DFT results

formula	symmetry	theory	remark	result
Sn6SiO8	P63mc	r²SCAN	signs depend on the cell's orientation	frequency-doubling coefficient d33 -7.60 pm/V; frequency-doubling coefficient d31 2.95 pm/V
BaCaMgSbP	Cmc21	r²SCAN	signs depend on the cell's orientation	frequency-doubling coefficient d33 -34.5 pm/V; frequency-doubling coefficient d31 1.88 pm/V; frequency-doubling coefficient d32 1.24 pm/V
Sb4Se3S3	Pmc21	r²SCAN	signs depend on the cell's orientation	frequency-doubling coefficient d32 -14.4 pm/V; frequency-doubling coefficient d33 -11.8 pm/V; frequency-doubling coefficient d31 1.72 pm/V
BiGaO3	P4mm	r²SCAN	signs depend on the cell's orientation	frequency-doubling coefficient d31 -5.98 pm/V; frequency-doubling coefficient d33 -1.49 pm/V
RbCO2N5	Cc	r²SCAN	signs depend on the cell's orientation	frequency-doubling coefficient d11 1.93 pm/V; frequency-doubling coefficient d32 -1.71 pm/V; frequency-doubling coefficient d12 -1.25 pm/V; frequency-doubling coefficient d13 -1.22 pm/V; frequency-doubling coefficient d33 -0.73 pm/V; frequency-doubling coefficient d31 0.37 pm/V
InAlSb2	R3m	r²SCAN	signs depend on the cell's orientation	frequency-doubling coefficient d33 176 pm/V; frequency-doubling coefficient d22 -115 pm/V; frequency-doubling coefficient d31 -68.2 pm/V
BiNbO4	Cmc21	r²SCAN	signs depend on the cell's orientation	frequency-doubling coefficient d33 18.0 pm/V; frequency-doubling coefficient d31 8.91 pm/V; frequency-doubling coefficient d32 -2.27 pm/V
SrPbSiO4	P212121	r²SCAN	signs depend on the cell's orientation	frequency-doubling coefficient d14 -1.78 pm/V
CsCd(NO2)3	R3	r²SCAN	signs depend on the cell's orientation	frequency-doubling coefficient d33 -6.23 pm/V; frequency-doubling coefficient d31 -2.02 pm/V; frequency-doubling coefficient d11 0.52 pm/V; frequency-doubling coefficient d22 -0.38 pm/V
SrGeOSe2	P212121	r²SCAN	signs depend on the cell's orientation	frequency-doubling coefficient d14 -1.40 pm/V
La3YSc4O12	Pm	r²SCAN	signs depend on the cell's orientation	frequency-doubling coefficient d11 0.78 pm/V; frequency-doubling coefficient d12 -0.46 pm/V; frequency-doubling coefficient d33 -0.27 pm/V; frequency-doubling coefficient d31 0.23 pm/V; frequency-doubling coefficient d32 -0.09 pm/V; frequency-doubling coefficient d13 -0.06 pm/V
Sr3Ga3NbSi2O14	P321	r²SCAN	signs depend on the cell's orientation	frequency-doubling coefficient d11 -0.91 pm/V
Al8SbAs7	F-43m	r²SCAN	signs depend on the cell's orientation	frequency-doubling coefficient d14 -30.1 pm/V
CaZn3O4	Amm2	r²SCAN	signs depend on the cell's orientation	frequency-doubling coefficient d32 -5.41 pm/V; frequency-doubling coefficient d31 2.47 pm/V; frequency-doubling coefficient d33 1.98 pm/V
Nb2Te3O11	P21212	r²SCAN	signs depend on the cell's orientation	frequency-doubling coefficient d14 0.55 pm/V
CaGa2O4	Pna21	r²SCAN	signs depend on the cell's orientation	frequency-doubling coefficient d33 0.44 pm/V; frequency-doubling coefficient d32 -0.20 pm/V; frequency-doubling coefficient d31 0.12 pm/V